UGa2 (P6/mmm) by BEEF-vdW (remark: doubtful: the cell's symmetry or starting geometry may have kept it from a lower structure) => lowest zone-center optical phonon frequency (negative if imaginary) 114.8 cm^-1
SnGe3SSe3 (I4mm) by MACE-MPA-0 (machine-learned potential) => lowest zone-center optical phonon frequency (negative if imaginary) -120.7 cm^-1
C4H6N2Te2Ge (Pmmn, No. 59), at 4 GPa by rVV10 => lowest zone-center optical phonon frequency (negative if imaginary) 32.31 cm^-1
CuAuNiSn2 (P3m1) by PET-OMat-S (machine-learned potential) => lowest zone-center optical phonon frequency (negative if imaginary) 54.38 cm^-1
Al2GeSe (I-42d, No. 122) by DFT-PBEsol => lowest zone-center optical phonon frequency (negative if imaginary) 77.92 cm^-1
SiGe3 (P-4m2) by DFT-PBEsol => lowest zone-center optical phonon frequency (negative if imaginary) 81.70 cm^-1
TiW2TaSi4 (Pmm2, No. 25) by PET-OMAD-S (machine-learned potential) => lowest zone-center optical phonon frequency (negative if imaginary) 85.98 cm^-1
MnGeO3 (R32) by rigid-ion Morse (force field) (remark: not the ground state) => lowest zone-center optical phonon frequency (negative if imaginary) 125.4 cm^-1
Tl2MnF4 (I4/mmm, No. 139) by DFT-PBEsol => lowest zone-center optical phonon frequency (negative if imaginary) 25.93 cm^-1
Zn2SeO (P-4m2) by PBEsol+U+D4 => lowest zone-center optical phonon frequency (negative if imaginary) 51.00 cm^-1
LaAu3Al2 (P6/mmm) by HSE12s => lowest zone-center optical phonon frequency (negative if imaginary) 15.91 cm^-1
HfSeHBr (R3m) by DFT (LDA) => lowest zone-center optical phonon frequency (negative if imaginary) 128.9 cm^-1
TaIrCu4 (F-43m, No. 216) by DFT-HSE06 => lowest zone-center optical phonon frequency (negative if imaginary) 89.11 cm^-1
Rb2MgCaF6 (Fm-3m) by PET-MAD-S 1.6 (machine-learned potential) => lowest zone-center optical phonon frequency (negative if imaginary) 79.28 cm^-1
TiNi2Ga (P4/mmm, No. 123) by HSEsol => lowest zone-center optical phonon frequency (negative if imaginary) 145.2 cm^-1
hcp Ni (P63/mmc) by MACE-MPA-0 (machine-learned potential) => lowest zone-center optical phonon frequency (negative if imaginary) 135.1 cm^-1